Simulation summary

When H2O adsorbed on a full inhibitor layer of chlorotrimethylsilane (bound by SiMe3Cl → SiC3H8Cl* + ½ H2; 2.5 per nm²) on bare ruthenium(0001) (1.57 nm² cell) is calculated with r²SCAN+rVV10 (remark: includes a rearrangement of the surface; some of the layer's molecules broke further as it was packed), the minimum interatomic distance between O of the adsorbed molecule and Ru of the substrate surface is 2.25 Å, the minimum interatomic distance between H of the adsorbed molecule and Cl of the substrate surface is 2.26 Å and the net Bader charge of the adsorbed molecule is 0.02 e.